Task: estimate the r²SCAN result for Co replacing Al (Co_Al) in InAl3As4 (P-43m, no. 215) (atomically ordered alloy) (remark: this charge state isn't settled).
Answer: closest cobalt–arsenic distance, charge state 0 2.37 Å and off-center displacement of Co (charge state 0) 0.01 Å